Computed values

According to r2SCAN meta-GGA, H_i–Y_Al in α-Al2O3 (R-3c, #167) (C3-symmetric defect with net charge -1) has a hydrogen–aluminum bond distance in the defect center of 1.596 Å and a net μ_spin of 0 Bohr magnetons.

At the ωB97X-D3(BJ) level, the gas-phase ligand exchange Cu(acac)2 + SiH2Cl2 → Cu(acac)Cl + SiH2ClOC(CH3)(CHC(CH3)(O)) (acac: acetylacetonate) shows an entropy of reaction at 298 K and 1 bar of 27.7 J/(mol K) and a change in zero-point energy on reaction of 2.0 kJ mol⁻¹.

According to PBEsol on r2SCAN+rVV10 geometries, a free-standing ZrO2 slab (parent phase: tetragonal P42/nmc, orientation: (112), cation layers: 4) (indices defined for lattice constants 3.6, 3.6, 5.2 Å, nothing adsorbed) (remark: not checked against measurements) has a bulk energy of the parent phase with respect to monoclinic P21/c bulk of 78.7 meV per cation.

According to r2SCAN+rVV10, tetrakis(dimethylamido)hafnium adsorbed on a full inhibitor layer of pyridine (bound by pyridine → C5H4N* + ½ H2; 4.7 per nm²) on clean Cu(111) (in-plane cell area 1.48 nm²) (remark: not checked against measurements) has a molecular adsorption energy (negative if bound) of -0.65 eV.

According to ωB97M-V//ωB97X-D3(BJ), the gas-phase dissociation SiCl3(NSi2H6)⁻ → SiCl3 + NSi2H6⁻ (remark: not checked against measurements) has an energy of dissociation at 0 K of 2.53 eV.

According to r2SCAN-D4//ωB97X-D3(BJ), the gas-phase ion-pair dissociation e⁻ + WOCl4 → WOCl3⁺ + Cl⁻ + e⁻ (remark: not checked against measurements) has a thermodynamic threshold (T = 0 K) of 7.39 eV.

According to r2SCAN meta-GGA, a Zn atom (bonded to 4 O and 1 H; to 4 O without the defect; 1.95 Å from the defect) at interstitial H (charge -1; as H on metal; nearest metals In at 1.8 Å, Zn at 2.0 Å, In at 2.8 Å, In at 2.9 Å and Ga at 2.9 Å) in amorphous oxide with a metal composition of In:Ga:Zn = 2:1:1 (remark: not checked against measurements; a learned potential made the glass; usually not the lowest form at this charge; without the cell's charged background, about 0.2 eV higher per unit of positive charge; with the core hole its sign may differ) has an initial-state zinc 1s core-electron binding energy minus its mean value in the film without defects of -0.23 eV and an initial-state contribution to the Zn 1s binding energy shift, referenced to the same atom with no defect present of -0.28 eV.

According to r2SCAN+rVV10, free-standing monolayer 1T-HfS2 with one S vacancy in the upper face (in a periodic sheet of 47 atoms) has a magnetic moment from the integrated net spin density of 0.00 Bohr magnetons, a radius of the widest straight channel through the sheet (to the nuclei) of 2.02 Å and a largest displacement of an atom as the defect relaxes of 0.41 Å.

According to RPBE//rev-vdW-DF2, the reaction (CH3)3CN* → CH3C(CH2)(CH3)N* + H* on Si-terminated tetragonal MoSi2(112) has a reaction barrier measured from the adsorbed reactant of 1.85 eV.

According to PBEsol (partly with r2SCAN force constants) + T-matrix and Boltzmann transport, the oxygen monovacancy (V_O) in baddeleyite-type HfO2 (O site with CN = 3, q = +2, excl. free-carrier scattering, direction-averaged) (remark: the same calculation in r2SCAN missed its lab check on dopants that give free carriers; the defect's scattering is probably a little low; the host's anharmonic force constants fit less well than usual; a lower structure may have been missed; this charge state may not be the stable one) has a defect concentration for a 10% reduction in lattice thermal conductivity at 300 K of 4.8e+19 cm⁻³ and a defect concentration for a 50% reduction in lattice thermal conductivity at 300 K of 7.4e+20 cm⁻³.

At the LAK on r2SCAN geometries level, an H atom (neighbours Ga at 1.51 Å (which has 3 O); nearest O at 2.24 and 2.64 Å) at an O vacancy holding one H (charge -1; as H on metal; the missing O was bonded to 2 In and 1 Ga; nearest metals Zn at 1.7 Å, In at 2.0 Å, In at 2.5 Å, Zn at 3.0 Å and Ga at 3.5 Å) in amorphous phase of InGaZnO4 (270 K/ps quench) (remark: such values missed their lab check, which had only other elements; a learned potential made the glass; it may ionize in a larger cell; metals trap two of the electrons, and in HSE06 such forms are almost never as stable as charge +1) shows a ²H quadrupole coupling C_Q (eQV_zz/h) of 0.101 MHz and a quadrupolar asymmetry parameter η_Q of 0.05.

According to r2SCAN+rVV10, rutile TiO2 with 2 Al_Ti and 1 V_O per 8-f.u. cell (lowest-energy configuration found, (001) film under -1% biaxial strain, space group Cm, ideal rutile axes with a ≤ b) (remark: not checked against measurements) has a length of lattice vector a of 4.489 Å, a b-axis length of 4.489 Å, a lattice parameter c of 2.974 Å, a V per formula unit of 29.95 Å³ and a maximum deviation of the cell angles from 90° of 1.7 degrees.

According to HSE06 hybrid DFT, P_i in B-Ta2O5 (Δμ_i = 0 for all elements, relative to the elemental phases) (remark: a lower state may be missing; an unsure finite-size correction; not checked against measurements) has a defect formation energy at mid-gap of -2.53 eV, a most stable charge state with the Fermi level at midgap of 5 e and an E_form at the VBM (q = +5) of -14.43 eV.

According to r2SCAN+rVV10, tetragonal (P42/nmc) HfO2:B with B at a cation-site fraction of 6.25% and compensating V_O at an O-site fraction of 1.56% (relaxed lattice parameters and positions (zero stress), one Hf30B2O63 SQS, no configurational averaging) (remark: the tetragonal cell is distorted, and is tetragonal only on average) has an effective number of nearest neighbors of B of 3.0, a mean bond distance of B to its bonded neighbours of 1.405 Å, an effective number of nearest neighbors of Hf of 6.4, a mean bond distance of Hf to its bonded neighbours of 2.121 Å, an effective number of nearest neighbors of O of 3.1 and a mean bond distance of O to its bonded neighbours of 2.052 Å.

At the PBE0-D3(BJ)/SMD//B3LYP-D4 level, the HF2⁻-induced splitting of the Si–N bond of the water-solvated silicon nitride cluster SiF3-NH2 (+3 explicit H2O, 1 M etchant, associative route, 2nd alternative to the lowest route found) (remark: this method missed its lab check; rough, as a constrained structure stands in for a saddle; ωB97M-V's Si-N barriers are far below those from measured etch rates) shows an overall free-energy barrier ΔG‡ (25 °C, largest climb from the reactants or any earlier minimum) of 61.6 kJ mol⁻¹.

At the RPBE//rev-vdW-DF2 level, the reaction MoH2Cp2* + H* → MoH2(Cp)* + CpH* on Mo(110) precovered with 4.6 H per nm² (slab cell with a surface area of 1.75 nm²) (remark: the barrier may be too low, as DFT didn't follow the whole path; DFT didn't follow the whole path) shows an activation barrier from reactants adsorbed at infinite separation of 1.11 eV.